| Crystal | Space group | Method | Result |
|---|---|---|---|
| Na3CoC2O6Cl | Fd-3 | r2SCAN+U | K0 55 GPa |
| Bi3AsS3 | P21/m | r2SCAN+rVV10 | Bi 6s orbital occupancy per atom 1.9; mean energy of the filled bismuth 6s states measured from the valence band edge -10.41 eV; Bi 6p orbital occupancy per atom 2.3; As 4s orbital occupancy per atom 1.7; mean energy of the filled arsenic 4s states measured from the valence band edge -10.23 eV; As 4p orbital occupancy per atom 3.8 |